Computed values

Crystal	Space group	Case	Functional	Remark	Result
(131)-oriented Hf₄SiC₂ surface	Cmcm	-	r2SCAN+rVV10	-	surface energy 2.47 J/m^2
Pb₁₆Ti₁₅TcO₄₈	I4mm	-	DFT (r2SCAN)	-	bulk modulus B0 77 GPa
ScAu2In	Fm-3m	neutral Sc vacancy, Sc-rich	DFT (r2SCAN)	-	E_form 2.72 eV
La16Ni7SnIr8O48	P-1	-	r2SCAN+U	the magnetic order is undecided	magnetization M 0.05 Bohr magnetons per atom
(301)-oriented ScPd₄Au₄ surface	I4/mmm	-	DFT (r2SCAN)	-	surface energy 1.28 J/m^2
Ca₈Mn₁₅GeSb₁₆	Cm	-	hybrid DFT (HSE06)	-	calculated bandgap 0.61 eV
V2SiO5	I41/amd	element: Cu	the filling of voids (r2SCAN)	-	inserted Cu per f.u. 1
La4TeS3	P63/mmc	-	hybrid DFT (HSE06)	-	calculated bandgap 0.00 eV
(11-20)-oriented Sr₃Pt₂ surface	R-3	-	r2SCAN+rVV10	-	E_vac − EF 2.62 eV
LuMnSn2	P21/m	-	DFT (r2SCAN)	-	volume per atom 23.3 Å³/atom
Bi8Rh8O27	P-4m2	neutral O vacancy	DFT (r2SCAN)	-	change in total supercell magnetisation on introducing a vacancy 0.00 Bohr magnetons
HfZr2O	Pnna	-	DFT (r2SCAN)	-	mass density 8.79 g/cm^3; formation energy with respect to competing phases 21 meV atom⁻¹; energy of cohesion 6.63 eV atom⁻¹; total density of states (TDOS) at EF 0.42 per eV per atom
YPaO₄	I4₁/amd	-	DFT (r2SCAN)	-	elongation of the crystal's equilibrium form 1; degree of flatness of the equilibrium particle shape 1; area fraction of the dominant facet family in the Wulff shape 100 %; weighted surface energy of the Wulff shape 0.95 J/m^2; E_form (5 nm NP) -3.911 eV atom⁻¹; particle sphericity from the Wulff construction 0.85
CuGa₇Si₈O₂₈	P1	NSP calculation	DFT (r2SCAN)	-	mass density 4.23 g/cm^3; energy of cohesion 5.65 eV atom⁻¹
Ti2TcAl	Fm-3m	-	DFT (r2SCAN)	-	bulk modulus B0 170 GPa
alpha-Ta₂C	P-3m1	-	RPBE	-	energy of hydrogen adsorption with the revised Perdew–Burke–Ernzerhof (RPBE) functional -1.11 eV